compound; symmetry; functional; result
Ga2Co4La3; C2/m, monoclinic; r2SCAN; "elastic modulus c44 34.2 GPa; elastic modulus c55 23.5 GPa; elastic modulus c66 22.6 GPa; elastic modulus c15 -9.5 GPa; elastic modulus c25 17.5 GPa; elastic modulus c35 20.0 GPa"
CrTeI; Pmmn, orthorhombic; r²SCAN+rVV10; "elastic modulus c44 13.3 GPa; elastic modulus c55 17.4 GPa; elastic modulus c66 19.9 GPa"
Pd2SmSi2; I4/mmm, tetragonal; r2SCAN; "elastic modulus c11 216 GPa; elastic modulus c12 71.7 GPa; elastic modulus c13 115 GPa; elastic modulus c33 225 GPa; elastic modulus c44 74.6 GPa; elastic modulus c66 49.2 GPa"
GeSe2; Fdd2, orthorhombic; r²SCAN+rVV10; "elastic modulus c11 46.1 GPa; elastic modulus c12 11.1 GPa; elastic modulus c13 16.2 GPa; elastic modulus c22 59.1 GPa; elastic modulus c23 7.9 GPa; elastic modulus c33 24.3 GPa"
PtMnTe4; C2/m, monoclinic; r²SCAN+rVV10; "elastic modulus c44 41.8 GPa; elastic modulus c55 27.9 GPa; elastic modulus c66 14.8 GPa; elastic modulus c15 -23.3 GPa; elastic modulus c25 3.7 GPa; elastic modulus c35 -15.1 GPa"
α-Zr2N2S; -; r2SCAN; "elastic modulus c11 288 GPa; elastic modulus c12 139 GPa; elastic modulus c13 101 GPa; elastic modulus c33 266 GPa; elastic modulus c44 99.1 GPa; elastic modulus c14 20.8 GPa"
Au2Pd8Ge; C2/m, monoclinic; r2SCAN; "elastic modulus c11 272 GPa; elastic modulus c12 124 GPa; elastic modulus c13 119 GPa; elastic modulus c22 196 GPa; elastic modulus c23 156 GPa; elastic modulus c33 251 GPa"
Pd3Ge; Pnma; r2SCAN; "elastic modulus c11 154 GPa; elastic modulus c12 133 GPa; elastic modulus c13 130 GPa; elastic modulus c22 223 GPa; elastic modulus c23 154 GPa; elastic modulus c33 207 GPa"